Calculations on an In atom (bonded to 5 O; 3.38 Å from the defect) at an O vacancy with one H 2.1 Å away (charge -1; as H on metal; the missing O was bonded to 2 In and 1 Ga; the metals nearest to the vacant site are Ga at 1.6 Å, In at 2.0 Å, In at 2.2 Å, In at 3.7 Å and Ga at 3.7 Å) in amorphous In-Ga-O with In:Ga = 1:1 with HSE06 on r²SCAN geometries (remark: such values missed their lab check, which had only other elements; a learned potential made the glass; it may ionize in a larger cell; metals trap two of the electrons, and in HSE06 such forms are almost never as stable as charge +1) yield a ¹¹⁵In NQCC (C_Q) of 186 MHz.
With HSE06 hybrid DFT, we obtain for an oxygen divacancy (Vac_O–Vac_O) in ordered Hf0.5Zr0.5O2 (space group Pc, no. 7) (on the O site with 2 Hf + 1 Zr neighbours at a mean 2.11 Å and the O site with 2 Hf + 2 Zr neighbours at a mean 2.19 Å, net spin 0 μB at charge -2 and 1 μB at charge -3) (remark: one charge is never the lowest (negative U); the host also self-traps holes; such energies were too low in their lab check) a vertical emission energy for recombination of a valence band hole with the defect in charge state -3 of 4.51 eV.
With r²SCAN molecular dynamics, we obtain for a PKA on the Ga sublattice of GaN (space group P63mc, no. 186) (wurtzite structure, bonded to 4 N, 192-atom cell at 0 K, kicked about 3° off [0001], 3° from pointing at a bonded neighbour, on a line that passes 0.1 Å from the N atom 1.9 Å ahead, one trajectory after a recoil of 42.8 eV) a recoil atom kinetic energy after 651.46 fs of 0.06 eV.
Calculations on P incorporated on an interfacial Ru lattice site in a commensurate RuAl(110)/Ti(0001) heterostructure (one solute atom per 1.26 nm², matched at 10:18 surface cells, rotated by 5.3°, Ti strained by -2.2% and -4.2%) with r2SCAN meta-GGA (remark: this method missed its lab check; an idealized interface, with no sites tried inside the Ti; the conductor would break within itself first) yield a solute-induced change in the work of separation per solute atom in the Rice-Wang model, solute on the RuAl side after fracture (negative = embrittling) of -1.67 eV and a change in work of separation per unit area, solute on the RuAl fracture surface of -0.21 J/m².
Calculations on an isolated Ir adatom on Ti(0001) under 3% biaxial compressive strain with GGA-PBEsol (remark: not checked against measurements; a lower site may have been missed; probably depends on the cell's size; the program warned about an electronic state; the clean slab's structure differs between functionals) yield an adatom migration barrier for hopping in the most favorable direction of 0.338 eV.
Calculations on a Ga atom (neighbours O at 1.81, 1.81, 1.91 and 2.00 Å; nearest metal In at 2.85 Å; 2.14 Å from the defect) at an O vacancy (charge +2; the missing O was bonded to 2 In and 1 Ga; nearest metals Ga at 2.1 Å, In at 2.4 Å, In at 2.4 Å, Zn at 2.9 Å and In at 3.5 Å) in amorphous InGaZnO_x (In/Ga/Zn molar ratio 10/1/1) with LAK ΔSCF on r²SCAN geometries (remark: not checked against measurements; a learned potential made the glass; without the cell's charged background, about 0.2 eV higher per unit of positive charge) yield a Ga 2p core-level binding energy shift relative to the Ga average in the defect-free film of 0.38 eV.
With optB86b-vdW on r²SCAN geometries, we obtain for ruthenium on the silicon site (Ru_Si) in Ni3Si (space group Pm-3m, no. 221) (rich limits set by the pure elements or spontaneous vacancies, ignoring other compounds) (remark: not checked against measurements) a solution energy of Ru under Ni-rich conditions, relative to bulk Ru of 1.32 eV and a solution energy of Ru under Si-rich conditions, relative to bulk Ru of 3.13 eV.
With HSE06 hybrid DFT, we obtain for Al on Si's site next to Hf on Si's site in alpha-quartz SiO2 (space group P3221) (charge 0, spin 1/2, about C1 symmetry, nucleus: Si with 4 O at 1.60 to 1.62 Å, 5.46 Å from the atom with the most spin) (remark: HSE06, which gave the structure, may spread the hole too far; the isotropic part lacks core polarization) an isotropic ²⁹Si hyperfine parameter A_iso of 0.76 MHz and a ²⁹Si dipolar hyperfine coupling T (A∥ = a_iso + 2T) of -0.23 MHz.
Calculations on iron on the hafnium site (Fe_Hf) in HfSiO4 (space group I41/amd, no. 141) (charge +1, spin 7/2, about C1 symmetry, nucleus: Hf with 8 O at 2.06 to 2.30 Å, 3.84 Å from the atom with the most spin) with PBEsol on HSE06 geometries (remark: not a gapped ground state in this method) yield a Voronoi spin population of the atom of -0.006 electrons.
With rev-vdW-DF2//r²SCAN+rVV10, we obtain for the ligand transfer F* + AlCl(CH3)2 → Cl* + AlF(CH3)2, which hands Cl to a top Al atom (originally bonded to 5 F) on α-AlF3, (11-20) surface (1.39 nm² cell) (remark: r2SCAN+rVV10 missed its lab check on barriers; a higher saddle may lie on the way; a lower path may exist; a more strongly bound state lies off this path) an overall barrier including desorption (largest rise from any state to a later one) of 1.78 eV.
With rev-vdW-DF2, we obtain for CF2C(O)CHC(CF3)O adsorbed on Al/Cu-terminated η2-CuAl(001) (axes b < c < a) (remark: some starts fell apart, so it may be short-lived) a net atoms-in-molecules (AIM) charge of the adsorbate of -1.97 e, a ΔWF on adsorption, 1.48 nm² per adsorbate of 0.50 eV and an ω_max of the adsorbate (harmonic) of 3125 cm-1.
With HSE06 ΔSCF on r²SCAN geometries, we obtain for an O atom (neighbours Ga at 1.83 Å (which has 4 O), Ga at 1.84 Å (4 O), Zn at 1.97 Å (3 O); 3.55 Å from the defect) at an O vacancy with one H 2.8 Å away (charge -1; as H on metal; the missing O was bonded to 2 Ga and 1 Zn; the metals nearest to the vacant site are Ga at 1.5 Å, Zn at 1.9 Å, Ga at 2.1 Å, Zn at 3.3 Å and Ga at 3.4 Å) in amorphous Ga-Zn-O with Ga:Zn = 1:1 (remark: not checked against measurements; a learned potential made the glass; metals trap two of the electrons; without the cell's charged background, about 0.2 eV higher per unit of positive charge) an O 1s core-level binding energy shift relative to the O average in the defect-free film of 0.01 eV.
Calculations on diffusion of the pair of substitutional S and a vacancy on Al sites along the coincidence interface of Al3Sc(111) with Si-terminated 3C-SiC(111) (matched at 4:13 surface cells, rotated by 13.9°, SiC strained by 4.1% and 4.1%) with GGA-PBEsol (remark: the same calculation in r2SCAN missed its lab check; an idealized interface; a lower path may exist) yield an activation energy for migration along [10-1] of 1.83 eV, an activation energy for migration along [-12-1] of 1.83 eV, a lowest activation energy for migration along the boundary minus that in the bulk of 0.48 eV and a migration barrier in the easiest direction minus the bulk's, plus the segregation energy of -1.27 eV.
With r2SCAN meta-GGA, we obtain for an excess Sb atom in non-crystalline Ru50Zr50 (relaxed from the largest voids, mean over sites) (remark: this method missed its lab check; a learned potential made the glass; single hops understate the barrier to diffusion) a migration barrier of the lowest-energy single hop, relative to its starting site of 1.21 eV.
With ωB97M-V/SMD//B3LYP-D4, we obtain for the Ga(OH)2(H2O)-SbH2 + Br2 reaction in water (Ga–Sb bond oxidation, cluster model of GaSb) (3 further explicit waters, etchant at 1 mol/L, multistep oxidation) (remark: this method missed its lab check; a lower path may exist; a deeper minimum may come first, from which it would be higher; rough, as its top isn't a saddle; the metal has fewer neighbors than in many solids, so may react far more easily than its film; the metal may hold too few waters; ωB97M-V's barriers on metals are below measured ones) an electronic part (gas phase) of the Gibbs activation barrier at 25 °C of -152.6 kJ mol⁻¹, a solvation contribution to the Gibbs free energy of activation (implicit solvent, 25 °C) of 99.0 kJ mol⁻¹, a ZPE part of the Gibbs barrier (25 °C) of 9.4 kJ mol⁻¹, a thermal enthalpy contribution to ΔG‡ at 25 °C of -4.0 kJ mol⁻¹ and an activation entropy term −TΔS‡ at 25 °C of 64.2 kJ mol⁻¹.
With HSE06 ΔSCF on r²SCAN+rVV10 geometries, we obtain for an N atom (in C3H8HfN; bonded to 2 C and Hf) of the adsorbed product of the step O-H* + (O)2Hf(NEtMe)2* → (O)3Hf(NEtMe)* + HNEtMe (earlier: Hf(NEtMe)4 binds at O-H and loses NEtMe as HNEtMe, then the grafted group loses NEtMe as HNEtMe to another O-H) on hydroxylated m-HfO2(001) slab with 7.6 bridge-bonded OH per nm² of surface (coverage 0.95 per nm²) (remark: its lab check passed, but had no case like this; the product may have lower forms) a N 1s BE (vs. E_vac of the adsorbate-free surface, one-point calibration to experiment) of 402.81 eV.
With optB86b-vdW on r²SCAN geometries, we obtain for niobium diffusion by exchange with a vacancy in TiB2 (space group P6/mmm, no. 191) (on Ti's site, paired with a vacancy of Ti) (remark: not checked against measurements; may not be converged with the cell's size) a binding energy of the solute–vacancy pair (positive values mean binding) of 0.26 eV.
With LAK on r²SCAN geometries, we obtain for an In atom (bonded to 5 O; 2.94 Å from the defect) at an O vacancy (charge 0; the missing O was bonded to 2 In and 2 Zn; nearest metals Zn at 1.7 Å, In at 1.9 Å, In at 2.3 Å, Zn at 2.3 Å and Zn at 2.9 Å) in amorphous In-Zn oxide (In:Zn = 1:5) (remark: such values missed their lab check, which had only other elements; a learned potential made the glass; it may ionize in a larger cell) a ¹¹⁵In NQCC (C_Q) of 287 MHz.
With HSE06 ΔSCF on r²SCAN+rVV10 geometries, we obtain for a C atom (bonded to H and 2 N; C-N 1.33 to 1.34 Å) of intact adsorbed 1,2,4-triazole on hydroxylated (001) surface of anatase TiO2 with 4.7 terminal OH groups per nm² (coverage 0.78 per nm²) (remark: not checked against measurements; the real surface's full reconstruction is left out) a core-level C 1s binding-energy shift (relative to C bonded to H and 2 N in gaseous triazole, 1.32 and 1.36 Å from its heavy neighbours) of -0.13 eV.
Calculations on intact adsorbed (3-aminopropyl)triethoxysilane on adsorbate-free Cu(111) (coverage 0.67 per nm²) with r²SCAN on r²SCAN+rVV10 geometries yield a Φ_(surface+adsorbate) of 3.85 eV.
Calculations on the reaction AsH2* + H* → AsH* + H2(g) (elimination from an adsorbed fragment; the group's H leaves with the other site's H) at the two atoms of one dimer (Ge-AsH2 and Ge-H) on 2×1-reconstructed Ge(001), otherwise H-terminated (2.56 nm² cell) with rev-vdW-DF2//r²SCAN+rVV10 (remark: not checked against measurements) yield a reaction energy to the separated products at the best site found of 0.69 eV.
With PW6B95-D3(BJ)//ωB97X-D3(BJ), we obtain for the metathesis reaction Mo(CH3)3Cl2 + Al(CH3)3 → Mo(CH3)4Cl + Al(CH3)2Cl in the gas phase (remark: not checked against measurements) a reaction enthalpy ΔHr (298 K) of -23.9 kJ mol⁻¹.
With optB88-vdW//rev-vdW-DF2, we obtain for the reaction SiCl* + H* → HCl* + Si* on Ni-terminated δ-Ni2Si(100) (axes b < a < c) precovered with 15.3 Si per nm² (1.05 nm² cell) (remark: not checked against measurements; the surface itself rearranges) a reaction energy at infinite separation of the adsorbed species of 1.36 eV.
Calculations on an O atom (bonded to 3 In; 4.00 Å from the defect) at an O vacancy with one H 3.4 Å away (charge -1; as H on metal; the missing O was bonded to 2 In, 1 Ga and 1 Zn; the metals nearest to the vacant site are In at 1.9 Å, In at 1.9 Å, In at 2.5 Å, Zn at 2.5 Å and Ga at 3.3 Å) in amorphous InGaZnO_x (In/Ga/Zn molar ratio 3/1/1) with LAK on r²SCAN geometries (remark: such values missed their lab check; a learned potential made the glass; metals trap two of the electrons, and in HSE06 such forms are almost never as stable as charge +1) yield a ¹⁷O quadrupole coupling C_Q (eQV_zz/h) of -2.99 MHz.
With r2SCAN meta-GGA, we obtain for Ta substituting for Si at the coincidence interface of Si-terminated CoSi2(111) with Ta-terminated WC-type TaN(0001) (most stable site, one solute atom per 0.86 nm², matched at 7:12 surface cells, rotated by 10.9°, TaN strained by -2.2% and -2.2%) (remark: an idealized interface, with no sites tried inside the TaN) a r_min(Ta–Co) measured from the solute of 2.36 Å, a r_min(Ta–Si) measured from the solute of 2.67 Å, a q_Bader of the Ta solute of 1.34 e, a m_Hirshfeld of the Ta solute of 0.00 Bohr magnetons and a tantalum solute atomic volume from Voronoi analysis of 14.7 Å³.
With HSE06 hybrid DFT, we obtain for germanium on the aluminum site (Ge_Al) in ordered In0.25Al0.75P (space group P-43m, no. 215) (an ordered alloy) (remark: this method missed its lab check on levels) an E_ZPL (hole capture, initial charge 0) of 2.10 eV, a reorganisation energy λ for hole capture by a centre of charge 0 of 0.23 eV, an average phonon energy for hole capture in charge state 0 of 40 meV, a HR factor S, lower limit (h⁺ capture, charge state 0) of 5.7, a classical activation barrier to radiationless hole capture at a centre of charge 0 of 3.84 eV and a photoluminescence peak energy for radiative recombination of a valence-band hole with the defect in charge state 0 of 1.87 eV.
With HSE06 hybrid DFT, we obtain for a vacant O site with H introduced at the defect near the boundary between HfO2 and (001)-oriented Si (2.7 Å into the amorphous HfO2 from interface 1, the upper (001) face of Si against HfO2) (remark: one site in one model; the passivant doesn't stay bonded at the defect; a nearby site is lower; a lower state of another sort isn't counted; includes a wider rearrangement of the stack; its depth differs with its charge; this method missed its lab check) a thermodynamic transition level ε(+3/+1) relative to the Si valence band maximum of 0.45 eV.
With r²SCAN+rVV10, we obtain for the band of the C-O stretch of CO bonded to Ni and Ru (2 modes per cell) at the reacting site after the step Ni(CO)4 → Ni(CO)3* + CO* on adsorbate-free Ru(0001) (1.0 nm² cell) (remark: not checked against measurements; the product may have lower forms) an IIR per cell (E ⊥ surface) of 130 km/mol.
Calculations on an O atom (neighbours Ga at 1.83 Å (which has 4 O), Zn at 1.85 Å (3 O), Zn at 2.01 Å (4 O); 2.59 Å from the defect) at an O vacancy (charge 0; the missing O was bonded to 2 Ga and 1 Zn; nearest metals Ga at 1.5 Å, Ga at 1.6 Å, Zn at 2.4 Å, Ga at 3.3 Å and Zn at 3.5 Å) in amorphous In-Ga-Zn oxide (In:Ga:Zn = 1:3:6) with HSE06 ΔSCF on r²SCAN geometries (remark: not checked against measurements; a learned potential made the glass) yield an O 1s core-level binding energy shift relative to the O average in the defect-free film of 0.02 eV.
With r2SCAN meta-GGA, we obtain for a silicon–aluminum defect pair (Si_La–Al_La) in A-La2O3 (charge -1, C1 symmetry, local vibrational mode: the 3rd highest of 7, mainly a stretch of O-Si) (remark: its lab check passed, but had no case like this; the structure may be metastable in r2SCAN) a Δω_harm (²⁸Si→³⁰Si at defect Si) of -6.5 cm-1 and a ¹⁶O → ¹⁸O isotope shift of the harmonic frequency for an O atom 1.72 Å from the defect Si atom of -21.1 cm-1.
Calculations on carbon on the zirconium site (C_Zr) in ZrSiO4 (space group I41/amd, no. 141) with HSE06 hybrid DFT yield an E_ZPL (hole capture, initial charge -1) of 4.01 eV, a reorganisation energy λ for hole capture by a centre of charge -1 of 2.56 eV, an average phonon energy for hole capture in charge state -1 of 99 meV, a HR factor S, lower limit (h⁺ capture, charge state -1) of 26.0, a classical activation barrier to radiationless hole capture at a centre of charge -1 of 0.20 eV and a photoluminescence peak energy for radiative recombination of a valence-band hole with the defect in charge state -1 of 1.45 eV.
Calculations on one Ar atom in amorphous Sc2O3 (at one cell's bottleneck, centred 1.19 Å from the nearest atom of the undisturbed glass, closest contact Ar to Sc 2.52 Å, at the transition state) with r²SCAN+rVV10 (remark: a learned potential made the glass; bonds of the glass change; what the saddle joins is unconfirmed; a lower path may be missing; the top is approximate, as no saddle converged) yield a q_Bader(Ar) of -0.05 e, a Δr_max of the host atoms of 2.11 Å and a ΔE_strain of the amorphous host of 3.54 eV.